Simulation summary

1. CoThH$_{6}$ [#166]: r²SCAN highest vibration at Γ, without the longitudinal shift 1728 cm⁻¹, lowest optical vibration 111 cm⁻¹, frequency of H in step with its own copies 1178 cm⁻¹